Computed values

| Compound | Symmetry | System | observed | Theory | Remark | Result |
|---|---|---|---|---|---|---|
| B2 MnPd | - | +2% (110) biaxial strain | unstrained MnPd (P4/mmm): ordered moment = 4.4 μB (for Mn, neutron diffraction) | DFT (PBEsol) | not the ground state | D(E) averaged from about 0.2 eV below to about 0.2 eV above E_F 0.568 states/eV per atom; spin polarisation in the vicinity of the Fermi level -52.58 %; largest local magnetic moment (spin contribution) 3.974 Bohr magnetons; average in-plane stress (tensile positive) 4.381 GPa |
| V4WRu | Cmmm | -3% (001) biaxial strain | - | HSEsol | - | D(E) averaged from about 0.2 eV below to about 0.2 eV above E_F 0.375 states/eV per atom; total energy per atom referenced to zero strain 34.94 meV/atom; average in-plane stress (tensile positive) -14.83 GPa |
| Y2PtAu | Amm2 | lattice fixed to that of Y2PtCu | - | LDA (VWN) | - | D(E) averaged from about 0.2 eV below to about 0.2 eV above E_F 0.601 states/eV per atom; mean Fermi speed 4.557 10⁵ m/s |
| TiAg4Al | Cmmm | - | - | HSE06 hybrid DFT | - | D(E) averaged from about 0.2 eV below to about 0.2 eV above E_F 0.304 states/eV per atom |